First-principles data

| compound | symmetry | case | method | remark | result |
|---|---|---|---|---|---|
| beta-silicon nitride | P6$_{3}$/m, hexagonal | cadmium replacing silicon | DFT-HSE06 | further charges may be stable | PL band width W(300 K) for electron capture by the -1 state 0.70 eV |
| ordered Mg$_{0.125}$Zn$_{0.875}$Se | F$\bar{4}$3m, cubic | hafnium replacing magnesium | DD-RSH-CAM | further charges may be stable | 300 K emission peak width (FWHM) for capture of a VBM hole by the +1 charge state 0.28 eV |
| Mg2HfO4 | C2/m | Li on Mg's site | r²SCAN with HSE06 band edges | further charges may be stable | PL band width W(300 K) for electron capture by the 0 state 0.72 eV |
| ordered Ga$_{0.25}$Al$_{1.75}$O$_{3}$ | R$\bar{3}$, rhombohedral | vacancy on the oxygen sublattice, site 18f at 0.0 0.16 0.25 | DFT-HSE06 | further charges may be stable | 300 K emission peak width (FWHM) for capture of a VBM hole by the 0 charge state 0.82 eV |
| zinc selenite (ZnSeO$_{3}$) | Pnma, orthorhombic | fluorine replacing oxygen, site 8d at 0.19 0.08 0.37 | r²SCAN with HSE06 band edges | - | PL band width W(300 K) for electron capture by the +1 state 0.78 eV |
| Ba$_{2}$Si$_{5}$N$_{8}$ | Pmn2$_{1}$, orthorhombic | potassium replacing barium, site 2a at 0 0.14 0.37 | r²SCAN with HSE06 band edges | further charges may be stable | PL band width W(300 K) for electron capture by the 0 state 0.63 eV |
| YAM (YAM) | - | yttrium-on-aluminum antisite, site 4e at 0.35 0.68 0.89 | r²SCAN with HSE06 band edges | - | PL band width W(300 K) for electron capture by the +1 state 0.80 eV |
| Al$_{17}$O$_{21}$N$_{3}$ | P1, triclinic | nitrogen self-interstitial | r²SCAN with HSE06 band edges | further charges may be stable | 300 K emission peak width (FWHM) for capture of a VBM hole by the -1 charge state 0.88 eV |
| AgMg2AlSe4 | I-42m | N on Se's site | r²SCAN+rVV10 with HSE06 band edges | further charges may be stable | PL band width W(300 K) for electron capture by the 0 state 0.33 eV |
| ordered Hf$_{0.875}$Zr$_{0.125}$O$_{2}$ | P$\bar{1}$, triclinic | vacancy on the oxygen sublattice, site 2i at 0.24 0.95 0.36 | r²SCAN with HSE06 band edges | further charges may be stable | 300 K emission peak width (FWHM) for capture of a VBM hole by the +1 charge state 0.64 eV |
| 6H-zinc sulfide | - | vacancy on the sulfur sublattice, site 2b at 1/3 2/3 0.29 | r²SCAN with HSE06 band edges | - | 300 K emission peak width (FWHM) for capture of a VBM hole by the +1 charge state 0.58 eV |
| Rb$_{2}$AgAs$_{3}$Se$_{6}$ | P2$_{1}$/c, monoclinic | praseodymium replacing silver | r²SCAN+rVV10 with HSE06 band edges | further charges may be stable | PL band width W(300 K) for electron capture by the +2 state 0.41 eV |
| ferroelectric lithium niobate | - | titanium replacing niobium | r²SCAN with HSE06 band edges | further charges may be stable | PL band width W(300 K) for electron capture by the 0 state 0.71 eV |
| α-silver gallium oxide | - | gallium-on-silver antisite | DFT-HSE06 | further charges may be stable | 300 K emission peak width (FWHM) for capture of a VBM hole by the 0 charge state 0.44 eV |
| Cs$_{2}$Ac$_{2}$ZrSe$_{6}$ | C2/m, monoclinic | hafnium replacing actinium | r²SCAN+rVV10 with HSE06 band edges | further charges may be stable | 300 K emission peak width (FWHM) for capture of a VBM hole by the 0 charge state 0.30 eV |
| TiSn$_{3}$O$_{8}$ | Immm, orthorhombic | antimony replacing tin, site 2b at 0 0.5 0.5 | DFT-HSE06 | further charges may be stable | 300 K emission peak width (FWHM) for capture of a VBM hole by the 0 charge state 0.64 eV |